Calculated properties

With r2SCAN+rVV10, we obtain for the hexagonal Hg2Th (10-12) surface (No. 194) an E_surf of 1.25 J/m2.
With DFT-r2SCAN, we obtain for cubic Ta3SiN4 (No. 221) a modulus of rigidity of 91 GPa and an elastic modulus (E) of 247 GPa.